{"compound": "amorphous indium zinc oxide with an atomic In:Zn ratio of 1:5", "system": "O atom (bonded to 1 In and 3 Zn; 2.95 Å from the defect) at an O vacancy holding one H (charge -1; as H on metal; the missing O was bonded to 4 Zn; nearest metals Zn at 1.8 Å, Zn at 1.9 Å, Zn at 2.2 Å, Zn at 2.8 Å and Zn at 3.4 Å)", "method": "r²SCAN", "remark": "not checked against measurements; a learned potential made the glass; it may ionize in a larger cell; metals trap two of the electrons, and in HSE06 such forms are almost never as stable as charge +1; without the cell's charged background, about 0.2 eV higher per unit of positive charge; with the core hole its sign may differ", "initial-state O 1s binding energy relative to the average for oxygen in the defect-free film [eV]": -0.13, "initial-state O 1s core-level binding energy shift relative to the same atom in the defect-free structure [eV]": -0.14}
{"compound": "amorphous InGaZnO4 (a-InGaZnO4)", "system": "O atom (bonded to 1 In, 1 Ga and 2 Zn; 3.23 Å from the defect) at interstitial H (charge -1; as a hydroxyl; nearest metals Ga at 2.4 Å, Ga at 2.5 Å, Zn at 2.8 Å, Ga at 2.9 Å and Ga at 3.1 Å)", "method": "r²SCAN", "remark": "not checked against measurements; a learned potential made the glass; metals trap two of the electrons, and in HSE06 such forms are almost never as stable as charge +1; without the cell's charged background, about 0.2 eV higher per unit of positive charge; with the core hole its sign may differ", "initial-state O 1s binding energy relative to the average for oxygen in the defect-free film [eV]": -0.27, "initial-state O 1s core-level binding energy shift relative to the same atom in the defect-free structure [eV]": -0.30}
{"compound": "amorphous phase of In-Ga-Zn-O with 2:1:1 cation stoichiometry", "system": "O atom (bonded to 1 In and 2 Ga; 3.84 Å from the defect) at interstitial H (charge +1; as a hydroxyl; nearest metals In at 2.4 Å, In at 2.5 Å, Ga at 2.6 Å, In at 2.8 Å and In at 3.0 Å)", "method": "r²SCAN", "remark": "not checked against measurements; a learned potential made the glass; without the cell's charged background, about 0.2 eV higher per unit of positive charge; with the core hole its sign may differ", "initial-state O 1s binding energy relative to the average for oxygen in the defect-free film [eV]": 0.85, "initial-state O 1s core-level binding energy shift relative to the same atom in the defect-free structure [eV]": 0.07}
{"compound": "amorphous indium zinc oxide with an atomic In:Zn ratio of 1:3", "system": "O atom (bonded to 1 In and 3 Zn; 3.50 Å from the defect) at an O vacancy (charge 0; the missing O was bonded to 2 In and 2 Zn; nearest metals Zn at 1.6 Å, In at 2.0 Å, Zn at 2.2 Å, In at 2.6 Å and Zn at 2.7 Å)", "method": "r²SCAN", "remark": "not checked against measurements; a learned potential made the glass; it may ionize in a larger cell; with the core hole its sign may differ", "initial-state O 1s binding energy relative to the average for oxygen in the defect-free film [eV]": -0.14, "initial-state O 1s core-level binding energy shift relative to the same atom in the defect-free structure [eV]": -0.05}
{"compound": "amorphous Ga2O3 (a-Ga2O3)", "system": "O atom (bonded to 3 Ga; 2.61 Å from the defect) at an O vacancy holding one H (charge -1; as H on metal; the missing O was bonded to 3 Ga; nearest metals Ga at 1.1 Å, Ga at 1.6 Å, Ga at 2.5 Å, Ga at 3.1 Å and Ga at 3.4 Å)", "method": "r²SCAN", "remark": "not checked against measurements; a learned potential made the glass; metals trap two of the electrons, and in HSE06 such forms are almost never as stable as charge +1; without the cell's charged background, about 0.2 eV higher per unit of positive charge; with the core hole its sign may differ", "initial-state O 1s binding energy relative to the average for oxygen in the defect-free film [eV]": -0.11, "initial-state O 1s core-level binding energy shift relative to the same atom in the defect-free structure [eV]": 0.02}
{"compound": "amorphous indium gallium oxide with an atomic In:Ga ratio of 1:5", "system": "O atom (bonded to 3 Ga; 3.35 Å from the defect) at an O vacancy holding one H (charge +1; as H on metal; the missing O was bonded to 3 Ga; nearest metals Ga at 1.8 Å, Ga at 2.2 Å, Ga at 2.3 Å, Ga at 2.8 Å and Ga at 3.4 Å)", "method": "r²SCAN", "remark": "not checked against measurements; a learned potential made the glass; without the cell's charged background, about 0.2 eV higher per unit of positive charge; with the core hole its sign may differ", "initial-state O 1s binding energy relative to the average for oxygen in the defect-free film [eV]": 0.01, "initial-state O 1s core-level binding energy shift relative to the same atom in the defect-free structure [eV]": 0.00}
{"compound": "amorphous phase of In-Ga-Zn-O with 1:1:4 cation stoichiometry", "system": "O atom (bonded to 4 Zn; to 3 Zn without the defect; 2.82 Å from the defect) at an O vacancy holding one H (charge -1; as H on metal; the missing O was bonded to 1 In and 3 Zn; nearest metals Zn at 1.6 Å, Zn at 1.8 Å, In at 2.0 Å, Zn at 2.1 Å and Zn at 3.5 Å)", "method": "r²SCAN", "remark": "not checked against measurements; a learned potential made the glass; it may ionize in a larger cell; metals trap two of the electrons, and in HSE06 such forms are almost never as stable as charge +1; without the cell's charged background, about 0.2 eV higher per unit of positive charge; with the core hole its sign may differ", "initial-state O 1s binding energy relative to the average for oxygen in the defect-free film [eV]": -0.20, "initial-state O 1s core-level binding energy shift relative to the same atom in the defect-free structure [eV]": 0.14}
{"compound": "amorphous In-Ga-Zn oxide (In:Ga:Zn = 1:2:1)", "system": "O atom (bonded to 2 Ga and 1 Zn; 3.39 Å from the defect) at an O vacancy (charge +2; the missing O was bonded to 3 Ga; nearest metals Ga at 2.5 Å, Ga at 2.7 Å, Ga at 3.3 Å, Zn at 3.3 Å and Zn at 3.4 Å)", "method": "r²SCAN", "remark": "not checked against measurements; a learned potential made the glass; includes a lasting rearrangement of the glass; without the cell's charged background, about 0.2 eV higher per unit of positive charge; with the core hole its sign may differ", "initial-state O 1s binding energy relative to the average for oxygen in the defect-free film [eV]": 0.55, "initial-state O 1s core-level binding energy shift relative to the same atom in the defect-free structure [eV]": 0.06}
{"compound": "amorphous indium zinc oxide with an atomic In:Zn ratio of 1:1", "system": "O atom (bonded to 1 In and 3 Zn; 3.08 Å from the defect) at an O vacancy (charge +2; the missing O was bonded to 1 In and 3 Zn; nearest metals Zn at 1.9 Å, In at 2.1 Å, Zn at 2.2 Å, Zn at 3.1 Å and Zn at 3.2 Å)", "method": "r²SCAN", "remark": "not checked against measurements; a learned potential made the glass; without the cell's charged background, about 0.2 eV higher per unit of positive charge; with the core hole its sign may differ", "initial-state O 1s binding energy relative to the average for oxygen in the defect-free film [eV]": 0.02, "initial-state O 1s core-level binding energy shift relative to the same atom in the defect-free structure [eV]": -0.04}
{"compound": "amorphous indium gallium oxide with an atomic In:Ga ratio of 3:1", "system": "O atom (bonded to 2 In and 1 Ga; 2.77 Å from the defect) at interstitial H (charge -1; as H on metal; nearest metals In at 1.9 Å, In at 2.0 Å, In at 3.2 Å, In at 3.4 Å and In at 3.5 Å)", "method": "r²SCAN", "remark": "not checked against measurements; a learned potential made the glass; usually not the lowest form at this charge; without the cell's charged background, about 0.2 eV higher per unit of positive charge; with the core hole its sign may differ", "initial-state O 1s binding energy relative to the average for oxygen in the defect-free film [eV]": 0.04, "initial-state O 1s core-level binding energy shift relative to the same atom in the defect-free structure [eV]": -0.37}
{"compound": "amorphous phase of In-Ga-Zn-O with 3:1:2 cation stoichiometry", "system": "O atom (bonded to 2 In and 2 Zn; 3.01 Å from the defect) at an O vacancy holding one H (charge -1; as H on metal; the missing O was bonded to 2 In, 1 Ga and 1 Zn; nearest metals Ga at 1.9 Å, Zn at 1.9 Å, In at 2.1 Å, In at 2.3 Å and In at 3.7 Å)", "method": "r²SCAN", "remark": "not checked against measurements; a learned potential made the glass; metals trap two of the electrons, and in HSE06 such forms are almost never as stable as charge +1; without the cell's charged background, about 0.2 eV higher per unit of positive charge; with the core hole its sign may differ", "initial-state O 1s binding energy relative to the average for oxygen in the defect-free film [eV]": 0.00, "initial-state O 1s core-level binding energy shift relative to the same atom in the defect-free structure [eV]": 0.05}
{"compound": "amorphous In-Ga-Zn oxide (In:Ga:Zn = 2:2:1)", "system": "O atom (neighbours Ga at 1.81 Å (which has 4 O), Zn at 2.00 Å (5 O), In at 2.16 Å (5 O); 2.41 Å from the defect) at interstitial H (charge -1; as H on metal; nearest metals Zn at 1.6 Å, In at 2.1 Å, Ga at 2.7 Å, In at 2.8 Å and In at 3.3 Å)", "method": "r²SCAN", "remark": "not checked against measurements; a learned potential made the glass; usually not the lowest form at this charge; includes a lasting rearrangement of the glass; without the cell's charged background, about 0.2 eV higher per unit of positive charge; with the core hole its sign may differ", "initial-state O 1s binding energy relative to the average for oxygen in the defect-free film [eV]": -0.59, "initial-state O 1s core-level binding energy shift relative to the same atom in the defect-free structure [eV]": -0.84}
{"compound": "amorphous In-Ga-Zn oxide (In:Ga:Zn = 1:3:6)", "system": "O atom (bonded to 1 In and 2 Zn; 3.29 Å from the defect) at an O vacancy (charge 0; the missing O was bonded to 1 Ga and 2 Zn; nearest metals Zn at 1.6 Å, Ga at 1.6 Å, Zn at 2.2 Å, Zn at 2.6 Å and Ga at 3.3 Å)", "method": "r²SCAN", "remark": "not checked against measurements; a learned potential made the glass; with the core hole its sign may differ", "initial-state O 1s binding energy relative to the average for oxygen in the defect-free film [eV]": -0.08, "initial-state O 1s core-level binding energy shift relative to the same atom in the defect-free structure [eV]": -0.29}
{"compound": "amorphous In-Ga-Zn oxide (In:Ga:Zn = 4:2:3)", "system": "O atom (bonded to 1 In and 2 Ga; 3.25 Å from the defect) at interstitial H (charge -1; as a hydroxyl; nearest metals Zn at 2.5 Å, In at 2.7 Å, In at 2.7 Å, In at 2.9 Å and Ga at 3.1 Å)", "method": "r²SCAN", "remark": "not checked against measurements; a learned potential made the glass; it may ionize in a larger cell; metals trap two of the electrons, and in HSE06 such forms are almost never as stable as charge +1; without the cell's charged background, about 0.2 eV higher per unit of positive charge; with the core hole its sign may differ", "initial-state O 1s binding energy relative to the average for oxygen in the defect-free film [eV]": 0.48, "initial-state O 1s core-level binding energy shift relative to the same atom in the defect-free structure [eV]": 0.25}
{"compound": "amorphous In-Ga-Zn oxide (In:Ga:Zn = 2:1:2)", "system": "O atom (bonded to 3 In and 1 Zn; 2.68 Å from the defect) at an O vacancy holding two H (charge 0; as two H on metals; the missing O was bonded to 3 In and 1 Ga; nearest metals Ga at 1.9 Å, In at 2.3 Å, In at 2.6 Å, In at 2.6 Å and Ga at 3.3 Å)", "method": "r²SCAN", "remark": "not checked against measurements; a learned potential made the glass; with the core hole its sign may differ", "initial-state O 1s binding energy relative to the average for oxygen in the defect-free film [eV]": 0.15, "initial-state O 1s core-level binding energy shift relative to the same atom in the defect-free structure [eV]": -0.01}
{"compound": "amorphous phase of In-Ga-Zn-O with 2:1:3 cation stoichiometry", "system": "O atom (bonded to 1 In, 1 Ga and 2 Zn; 3.19 Å from the defect) at an O vacancy holding one H (charge +1; as H on metal; the missing O was bonded to 1 In, 1 Ga and 2 Zn; nearest metals Ga at 1.8 Å, Zn at 2.0 Å, Zn at 2.4 Å, In at 2.6 Å and Zn at 3.5 Å)", "method": "r²SCAN", "remark": "not checked against measurements; a learned potential made the glass; without the cell's charged background, about 0.2 eV higher per unit of positive charge; with the core hole its sign may differ", "initial-state O 1s binding energy relative to the average for oxygen in the defect-free film [eV]": 0.79, "initial-state O 1s core-level binding energy shift relative to the same atom in the defect-free structure [eV]": 0.13}
{"compound": "amorphous phase of In-Ga-Zn-O with 1:1:2 cation stoichiometry", "system": "O atom (bonded to 1 Ga and 3 Zn; 2.84 Å from the defect) at an O vacancy holding one H (charge -1; as H on metal; the missing O was bonded to 1 In and 2 Zn; nearest metals Zn at 1.6 Å, Zn at 1.9 Å, In at 2.0 Å, Zn at 3.0 Å and Zn at 3.1 Å)", "method": "r²SCAN", "remark": "not checked against measurements; a learned potential made the glass; it may ionize in a larger cell; metals trap two of the electrons, and in HSE06 such forms are almost never as stable as charge +1; without the cell's charged background, about 0.2 eV higher per unit of positive charge; with the core hole its sign may differ", "initial-state O 1s binding energy relative to the average for oxygen in the defect-free film [eV]": 0.14, "initial-state O 1s core-level binding energy shift relative to the same atom in the defect-free structure [eV]": -0.03}
{"compound": "amorphous In-Ga-Zn oxide (In:Ga:Zn = 1:3:2)", "system": "O atom (bonded to 1 In, 1 Ga and 1 Zn; to 1 In, 1 Ga and 2 Zn without the defect; 2.56 Å from the defect) at an O vacancy (charge 0; the missing O was bonded to 2 In, 1 Ga and 1 Zn; nearest metals In at 1.8 Å, In at 1.9 Å, Ga at 2.2 Å, Zn at 2.5 Å and Ga at 3.6 Å)", "method": "r²SCAN", "remark": "not checked against measurements; a learned potential made the glass; with the core hole its sign may differ", "initial-state O 1s binding energy relative to the average for oxygen in the defect-free film [eV]": -0.29, "initial-state O 1s core-level binding energy shift relative to the same atom in the defect-free structure [eV]": 0.24}
{"compound": "amorphous indium gallium oxide with an atomic In:Ga ratio of 2:1", "system": "O atom (bonded to 2 In and 1 Ga; 3.72 Å from the defect) at an O vacancy holding two H (charge +2; as one H on metal and a hydroxyl; the missing O was bonded to 3 In and 1 Ga; nearest metals In at 2.1 Å, Ga at 2.1 Å, In at 2.4 Å, In at 2.6 Å and In at 3.3 Å)", "method": "r²SCAN", "remark": "not checked against measurements; a learned potential made the glass; without the cell's charged background, about 0.2 eV higher per unit of positive charge; with the core hole its sign may differ", "initial-state O 1s binding energy relative to the average for oxygen in the defect-free film [eV]": -0.41, "initial-state O 1s core-level binding energy shift relative to the same atom in the defect-free structure [eV]": 0.18}